Q: What does HSE give for Ga on Al's site next to a vacancy of Al in alpha-Al2O3 (space group R-3c) (charge 0, spin 3/2, about C1 symmetry, nucleus: Al with 6 O at 1.82 to 1.98 Å, 4.69 Å from the atom with the most spin, mean of 2 alike) (remark: a state with opposed spins is lower; the ground state is unsure)?
A: The e²qQ/h of ²⁷Al is 3.18 MHz, the EFG asymmetry parameter η is 0.71, the spin density integrated over the atom's Voronoi cell is -0.006 electrons, the PAW-sphere s spin population of the atom is -0.003 electrons and the PAW-sphere p spin population of the atom is -0.004 electrons.

Q: What does ωB97M-V/SMD//B3LYP-D4 give for acidic hydrolytic cleavage of the Ti-O bond joining Ti(OSiH₃)₂(OH) and OSiH₃ by H₃O⁺ in aqueous solution, as a cluster model of titanium silicate (3 additional explicit water molecules, 1 M etchant, hydrolysis) (remark: this method missed its lab check; the metal has fewer neighbors than in many solids, so may react far more easily than its film; the metal may hold too few waters; ωB97M-V's barriers on metals are below measured ones; forms with a further bridge, which can be much lower, were left out)?
A: The free energy of activation ΔG_act (25 °C, max. rise from reactants or any prior minimum) is 57.2 kJ mol⁻¹ and the common logarithm of the transition-state theory (TST) rate per bond per second in 1 molar etchant at 25 °C is 2.8.

Q: What does PBEsol ΔSCF on r2SCAN+rVV10 geometries give for a Cl atom (bonded to Nb) of intact adsorbed NbCl5 on bare NiAl(110) (coverage 1.08 per nm²) (remark: not checked against measurements; a charge-transfer final state, so the main line may lie higher)?
A: The ΔE_B(Cl 2p3/2) + Φ(adsorbate-free surface), relative to the average over 5 Cl bonded to Nb in gaseous NbCl₅ is -3.39 eV.

Q: What does rev-vdW-DF2//r2SCAN+rVV10 give for MgO(111) (hydroxylated, initial bridging OH: 13.1 nm⁻², OH replaced by F: 13.1 nm⁻²) (surface area of 0.92 nm² per cell)?
A: The surface-modification-induced change in vacuum level relative to the electrostatic potential at the slab center is 4.12 eV.

Q: What does r²SCAN give for scandium-site zirconium paired with scandium-site zirconium in cubic Sc₂O₃ (q = 0, 6-fold coordinated Sc site, host Sc–O bond lengths 2.08–2.16 Å) (remark: such values missed their lab check)?
A: The initial-state O 1s core-level binding energy shift relative to the pristine crystal for an atom 1.3 Å from the defect center is 0.47 eV, the initial-state O 1s core-level binding energy shift relative to the pristine crystal for an atom 2.5 Å from the defect center is 0.29 eV, the initial-state O 1s core-level shift (CLS) in binding energy vs. pristine bulk, mean over 2 atoms 2.7 Å from the defect centre is 0.29 eV, the initial-state chemical shift of the oxygen 1s binding energy, referenced to the perfect host, for the atom with the 3rd highest value among 3 distinct kinds located 2.8 Å from the centre of the defect is 0.13 eV, the initial-state O 1s core-level binding energy shift relative to the pristine crystal for an atom 2.8 Å from the defect center (2nd highest value among 3 inequivalent site types at that distance) is 0.20 eV and the initial-state O 1s core-level binding-energy shift relative to the perfect crystal (single atom 2.8 Å from the defect center, highest value among 3 inequivalent sites at that distance) is 0.28 eV.

Task: estimate the r²SCAN result for interstitial hydrogen in amorphous indium gallium zinc oxide (In:Ga:Zn = 4:1:1) (remark: a learned potential made the glass; not checked against measurements; the RPA puts such levels lower in energy).
Answer: standard deviation of ε(+1/-1) across sites (hydride only for q = -1) 0.17 eV

Q: What does DD-PBE0 on HSE06 geometries give for oxygen-site tellurium in baddeleyite-type HfO₂ (charge +1, spin 1/2, on the O site with 3 Hf at a mean 2.08 Å, about C1 symmetry, nucleus: O with 4 Hf at 2.08 to 2.33 Å, 2.84 Å from the atom with the most spin) (remark: this charge is never the stable one)?
A: The ¹⁷O hyperfine coupling (A_xx + A_yy + A_zz)/3 is -9.44 MHz, the ¹⁷O dipolar hyperfine coupling T (A∥ = a_iso + 2T) is -2.13 MHz, the C_Q(¹⁷O) is -1.24 MHz and the spin density integrated over the atom's Voronoi cell is 0.016 electrons.

Q: What does r2SCAN on HSE06 geometries give for silicon-site aluminum paired with silicon-site boron in 3C-SiC (3C polytype, charge -1, spin 1/2, about Cs symmetry, nucleus: C with 4 Si at 1.88 to 1.89 Å, 2.97 Å from the atom with the most spin, mean of 2 alike)?
A: The spin density integrated over the atom's Voronoi cell is 0.039 electrons.